Relaxed structures from a DFT study of CH3CHOH adsorbed on Ru(0001) precovered with 1.3 dmpd per nm²

They can include metastable forms and reference structures, such as a clean host or a free molecule. Learned potentials proposed many of the starting structures, and made any amorphous part.

A slab (C16H27ORu100), relaxed in rev-vdW-DF2 with the first 50 atoms held:
144
Lattice="13.5531 0 0 -6.7765 11.7373 0 0 0 25" pbc="T T F"
Ru 0 1.565 6
Ru 2.711 1.565 6
Ru 5.421 1.565 6
Ru 8.132 1.565 6
Ru 10.842 1.565 6
Ru -1.355 3.912 6
Ru 1.355 3.912 6
Ru 4.066 3.912 6
Ru 6.777 3.912 6
Ru 9.487 3.912 6
Ru -2.711 6.26 6
Ru 0 6.26 6
Ru 2.711 6.26 6
Ru 5.421 6.26 6
Ru 8.132 6.26 6
Ru -4.066 8.607 6
Ru -1.355 8.607 6
Ru 1.355 8.607 6
Ru 4.066 8.607 6
Ru 6.776 8.607 6
Ru -5.421 10.955 6
Ru -2.711 10.955 6
Ru 0 10.955 6
Ru 2.711 10.955 6
Ru 5.421 10.955 6
Ru 1.355 0.782 8.138
Ru 4.066 0.782 8.138
Ru 6.777 0.782 8.138
Ru 9.487 0.782 8.138
Ru 12.198 0.782 8.138
Ru 0 3.13 8.138
Ru 2.711 3.13 8.138
Ru 5.421 3.13 8.138
Ru 8.132 3.13 8.138
Ru 10.843 3.13 8.138
Ru -1.355 5.477 8.138
Ru 1.355 5.477 8.138
Ru 4.066 5.477 8.138
Ru 6.777 5.477 8.138
Ru 9.487 5.477 8.138
Ru -2.711 7.825 8.138
Ru 0 7.825 8.138
Ru 2.711 7.825 8.138
Ru 5.421 7.825 8.138
Ru 8.132 7.825 8.138
Ru -4.066 10.172 8.138
Ru -1.355 10.172 8.138
Ru 1.355 10.172 8.138
Ru 4.066 10.172 8.138
Ru 6.777 10.172 8.138
Ru 6.783 3.91 10.227
Ru -4.067 8.597 10.233
Ru 0.01 10.954 10.248
Ru 0.002 1.571 10.293
Ru 2.709 1.57 10.282
Ru 5.413 1.557 10.293
Ru 8.132 1.583 10.289
Ru 10.85 1.575 10.263
Ru -1.355 3.912 10.27
Ru 1.353 3.921 10.281
Ru 4.067 3.928 10.279
Ru 9.481 3.91 10.276
Ru -2.703 6.254 10.282
Ru -0.002 6.263 10.274
Ru 2.709 6.258 10.252
Ru 5.429 6.25 10.268
Ru 8.126 6.261 10.276
Ru -1.36 8.62 10.279
Ru 1.359 8.618 10.277
Ru 4.067 8.602 10.262
Ru 6.774 8.607 10.269
Ru 2.717 10.945 10.271
Ru 5.414 10.946 10.275
Ru -5.419 10.959 10.264
Ru -2.719 10.952 10.263
Ru 1.347 0.81 12.329
Ru 4.042 0.819 12.349
Ru 6.79 0.808 12.347
Ru 9.503 0.814 12.316
Ru 0.008 3.146 12.34
Ru 2.704 3.09 12.333
Ru 5.413 3.118 12.338
Ru 10.85 3.17 12.332
Ru -1.348 5.476 12.337
Ru 9.516 5.463 12.323
Ru -2.697 7.801 12.35
Ru -0.024 7.806 12.317
Ru 8.125 7.843 12.331
Ru 5.453 7.865 12.342
Ru 1.384 10.137 12.348
Ru 6.787 10.155 12.316
Ru 12.234 0.76 12.351
Ru 8.159 3.143 12.353
Ru 1.321 5.479 12.366
Ru 6.811 5.496 12.429
Ru 2.691 7.866 12.353
Ru -4.095 10.18 12.428
Ru 4.09 10.237 12.415
Ru 4.032 5.48 12.473
Ru -1.307 10.178 12.466
C 6.602 4.076 14.127
C 2.703 6.308 14.095
C 0.042 11.033 14.07
C -3.858 8.825 14.164
C 4.318 11.348 14.241
H 6.792 0.43 14.292
H 11.961 0.376 14.274
H 5.688 3.402 14.265
H 2.747 7.426 14.34
H -2.943 8.159 14.292
C -2.407 10.884 14.346
H 1.711 5.914 14.45
C 5.143 6.125 14.374
H 1.027 10.647 14.445
H 4.326 0.263 14.475
O 9.872 0.434 14.479
C 6.445 5.468 14.546
H 5.186 7.235 14.519
C -3.708 10.229 14.534
H 7.479 3.555 14.568
C 3.842 5.52 14.584
H -4.727 8.314 14.613
C -1.109 10.282 14.583
H 10.145 1.314 14.82
H 2.724 3.772 15.191
H -0.039 8.514 15.216
H 2.016 0.221 15.295
H 8.449 5.747 15.329
H 5.479 9.901 15.345
H -5.711 10.454 15.314
C 3.565 4.392 15.544
C 7.414 6.057 15.54
H 7.364 7.157 15.523
C 4.547 10.471 15.466
C -4.703 10.871 15.467
C -0.848 9.175 15.572
H 3.72 9.754 15.58
H 4.43 3.738 15.705
H -1.731 8.558 15.775
H 4.616 11.079 16.388
H 3.284 4.817 16.526
H -0.526 9.62 16.532
H -4.41 10.704 16.522
H 7.154 5.731 16.565

A slab (C16H27ORu100), relaxed in rev-vdW-DF2 with the first 50 atoms held:
144
Lattice="13.5531 0 0 -6.7765 11.7373 0 0 0 25" pbc="T T F"
Ru 0 1.565 6
Ru 2.711 1.565 6
Ru 5.421 1.565 6
Ru 8.132 1.565 6
Ru 10.842 1.565 6
Ru -1.355 3.912 6
Ru 1.355 3.912 6
Ru 4.066 3.912 6
Ru 6.777 3.912 6
Ru 9.487 3.912 6
Ru -2.711 6.26 6
Ru 0 6.26 6
Ru 2.711 6.26 6
Ru 5.421 6.26 6
Ru 8.132 6.26 6
Ru -4.066 8.607 6
Ru -1.355 8.607 6
Ru 1.355 8.607 6
Ru 4.066 8.607 6
Ru 6.776 8.607 6
Ru -5.421 10.955 6
Ru -2.711 10.955 6
Ru 0 10.955 6
Ru 2.711 10.955 6
Ru 5.421 10.955 6
Ru 1.355 0.782 8.138
Ru 4.066 0.782 8.138
Ru 6.777 0.782 8.138
Ru 9.487 0.782 8.138
Ru 12.198 0.782 8.138
Ru 0 3.13 8.138
Ru 2.711 3.13 8.138
Ru 5.421 3.13 8.138
Ru 8.132 3.13 8.138
Ru 10.843 3.13 8.138
Ru -1.355 5.477 8.138
Ru 1.355 5.477 8.138
Ru 4.066 5.477 8.138
Ru 6.777 5.477 8.138
Ru 9.487 5.477 8.138
Ru -2.711 7.825 8.138
Ru 0 7.825 8.138
Ru 2.711 7.825 8.138
Ru 5.421 7.825 8.138
Ru 8.132 7.825 8.138
Ru -4.066 10.172 8.138
Ru -1.355 10.172 8.138
Ru 1.355 10.172 8.138
Ru 4.066 10.172 8.138
Ru 6.777 10.172 8.138
Ru 4.072 3.916 10.231
Ru -2.705 10.954 10.246
Ru -0.011 1.565 10.269
Ru 2.715 1.575 10.263
Ru 5.41 1.558 10.275
Ru 8.129 1.558 10.279
Ru 10.844 1.564 10.268
Ru -1.366 3.915 10.281
Ru 1.358 3.902 10.277
Ru 6.786 3.917 10.277
Ru 9.482 3.916 10.265
Ru 2.71 6.249 10.272
Ru -2.707 6.253 10.253
Ru -0.006 6.259 10.286
Ru 5.423 6.262 10.264
Ru 8.129 6.262 10.276
Ru -4.066 8.608 10.274
Ru -1.349 8.606 10.281
Ru 1.353 8.604 10.279
Ru 4.077 8.599 10.259
Ru 6.768 8.599 10.27
Ru -0.003 10.944 10.278
Ru -5.417 10.957 10.281
Ru 2.716 10.952 10.293
Ru 5.422 10.954 10.278
Ru 1.302 0.788 12.343
Ru 6.796 0.764 12.323
Ru 9.469 0.755 12.35
Ru 12.241 0.768 12.332
Ru -0.001 3.117 12.323
Ru 5.452 3.136 12.34
Ru 8.098 3.097 12.342
Ru 1.313 5.471 12.323
Ru 4.063 5.472 12.335
Ru 6.743 5.507 12.322
Ru -2.71 7.812 12.344
Ru -0.001 7.826 12.339
Ru 2.689 7.8 12.343
Ru 1.329 10.188 12.332
Ru 6.814 10.19 12.318
Ru 2.699 3.148 12.436
Ru 10.845 3.092 12.421
Ru -1.303 5.475 12.352
Ru 9.432 5.502 12.447
Ru 5.39 7.844 12.413
Ru 8.123 7.856 12.35
Ru -1.317 10.137 12.364
Ru -4.088 10.17 12.355
Ru 4.077 10.16 12.361
Ru 4.096 0.75 12.47
C 9.521 2.507 14.148
C 4.045 3.716 14.118
C -4.001 7.01 14.131
C -2.735 10.942 14.101
C 4.567 8.668 14.214
H 4.281 9.806 14.219
H 8.489 2.963 14.294
H 5.093 3.278 14.266
H -3.732 10.437 14.345
C 3.002 1.424 14.391
C 10.604 4.779 14.37
H -2.992 7.494 14.351
H 2.019 0.917 14.548
C 10.661 3.327 14.545
H 4.046 4.743 14.546
H -1.966 5.288 14.528
H 8.743 7.665 14.53
O 3.284 7.967 14.484
H -1.904 10.275 14.456
C 4.171 0.588 14.581
H 9.507 1.488 14.588
C 2.929 2.88 14.556
C 9.434 5.611 14.567
H 2.64 8.598 14.875
H 6.255 0.483 15.144
H 7.341 5.629 15.117
H 11.918 1.708 15.245
H 1.695 4.488 15.322
H 6.368 9.155 15.296
H -0.933 3.339 15.422
C 5.456 8.559 15.447
C 5.307 0.91 15.517
C 11.688 2.759 15.484
H 1 2.854 15.501
C 1.932 3.434 15.537
C 8.31 5.281 15.519
H 5.747 7.513 15.617
H 5.449 1.987 15.668
H 8.225 4.209 15.735
H 4.933 8.931 16.349
H 5.1 0.461 16.506
H 11.324 2.811 16.528
H 8.485 5.798 16.479
H 2.332 3.368 16.567

A slab (C16H27ORu100), relaxed in rev-vdW-DF2 with the first 50 atoms held:
144
Lattice="13.5531 0 0 -6.7765 11.7373 0 0 0 25" pbc="T T F"
Ru 0 1.565 6
Ru 2.711 1.565 6
Ru 5.421 1.565 6
Ru 8.132 1.565 6
Ru 10.842 1.565 6
Ru -1.355 3.912 6
Ru 1.355 3.912 6
Ru 4.066 3.912 6
Ru 6.777 3.912 6
Ru 9.487 3.912 6
Ru -2.711 6.26 6
Ru 0 6.26 6
Ru 2.711 6.26 6
Ru 5.421 6.26 6
Ru 8.132 6.26 6
Ru -4.066 8.607 6
Ru -1.355 8.607 6
Ru 1.355 8.607 6
Ru 4.066 8.607 6
Ru 6.776 8.607 6
Ru -5.421 10.955 6
Ru -2.711 10.955 6
Ru 0 10.955 6
Ru 2.711 10.955 6
Ru 5.421 10.955 6
Ru 1.355 0.782 8.138
Ru 4.066 0.782 8.138
Ru 6.777 0.782 8.138
Ru 9.487 0.782 8.138
Ru 12.198 0.782 8.138
Ru 0 3.13 8.138
Ru 2.711 3.13 8.138
Ru 5.421 3.13 8.138
Ru 8.132 3.13 8.138
Ru 10.843 3.13 8.138
Ru -1.355 5.477 8.138
Ru 1.355 5.477 8.138
Ru 4.066 5.477 8.138
Ru 6.777 5.477 8.138
Ru 9.487 5.477 8.138
Ru -2.711 7.825 8.138
Ru 0 7.825 8.138
Ru 2.711 7.825 8.138
Ru 5.421 7.825 8.138
Ru 8.132 7.825 8.138
Ru -4.066 10.172 8.138
Ru -1.355 10.172 8.138
Ru 1.355 10.172 8.138
Ru 4.066 10.172 8.138
Ru 6.777 10.172 8.138
Ru 9.497 3.907 10.227
Ru 0.005 6.256 10.247
Ru 5.423 6.262 10.248
Ru 0.005 10.965 10.233
Ru 0.015 1.552 10.258
Ru 2.709 1.558 10.257
Ru 5.42 1.56 10.276
Ru 8.127 1.569 10.284
Ru 10.837 1.565 10.287
Ru -1.36 3.904 10.284
Ru 1.357 3.91 10.274
Ru 4.069 3.914 10.281
Ru 6.788 3.911 10.265
Ru 8.119 6.248 10.279
Ru -2.708 6.271 10.29
Ru 2.7 6.256 10.283
Ru -4.073 8.603 10.276
Ru -1.357 8.615 10.264
Ru 1.342 8.603 10.283
Ru 4.062 8.608 10.28
Ru 6.768 8.598 10.277
Ru 5.418 10.95 10.271
Ru -5.418 10.961 10.271
Ru -2.711 10.953 10.268
Ru 2.719 10.952 10.279
Ru 4.018 0.797 12.33
Ru 6.75 0.779 12.334
Ru 9.495 0.761 12.325
Ru -0.005 3.107 12.327
Ru 2.739 3.139 12.321
Ru 5.396 3.085 12.346
Ru 10.833 3.124 12.337
Ru -1.365 5.453 12.346
Ru 9.496 5.487 12.337
Ru -2.76 7.832 12.345
Ru 2.717 7.857 12.319
Ru 8.165 7.852 12.332
Ru 6.781 10.123 12.318
Ru -4.098 10.18 12.325
Ru 1.381 10.178 12.35
Ru 4.059 10.156 12.335
Ru 1.327 0.769 12.415
Ru 12.203 0.772 12.355
Ru 8.143 3.095 12.435
Ru 1.395 5.446 12.361
Ru 4.026 5.471 12.362
Ru 5.408 7.862 12.369
Ru -1.379 10.192 12.422
Ru 6.757 5.507 12.468
Ru 0.018 7.788 12.464
C 9.262 3.98 14.136
C -0.055 6.202 14.075
C 5.379 6.246 14.096
H 12.63 0.835 14.241
C 0.215 1.071 14.218
C -0.096 10.687 14.157
H 9.388 5.108 14.272
H 4.434 5.65 14.346
H -1.047 5.659 14.301
C -1.15 8.399 14.347
H 0.939 10.232 14.292
C 6.758 4.222 14.375
O 0.177 2.534 14.507
C 7.976 3.42 14.55
H 5.817 3.63 14.519
H 0.778 5.552 14.455
H 5.229 7.301 14.455
H -2.137 7.878 14.476
C -1.236 9.853 14.532
H 1.118 2.801 14.628
H 10.152 3.482 14.575
C 6.631 5.65 14.582
C 0.023 7.578 14.58
H -0.094 11.697 14.602
H 2.088 7.532 15.217
H 7.596 7.49 15.182
H 8.725 1.538 15.325
H -3.263 9.895 15.28
H -6.162 10.981 15.288
H -2.443 11.476 15.294
C 0.743 0.326 15.437
H 6.963 1.788 15.53
C 7.945 2.286 15.541
C 7.471 6.454 15.542
C -2.296 10.397 15.455
H 1.817 0.519 15.576
C 1.112 7.907 15.569
H 8.466 6.026 15.711
H 1.208 8.98 15.767
H 0.199 0.633 16.349
H 6.957 6.495 16.52
H 0.884 7.411 16.531
H -2.011 10.233 16.513
H 8.107 2.671 16.566
